- Ge6 S1 Se3 Te2 [P3m1]: GLLB-SC calculated band-gap energy 0.79 eV
- W3MoCu2Co10 [P4/mmm]: PBEsol+DMFT maximum PM-phase persistent d-shell moment 0.526 Bohr magnetons, max. d-shell μ_inst 1.768 Bohr magnetons, quasiparticle mass enhancement 1.572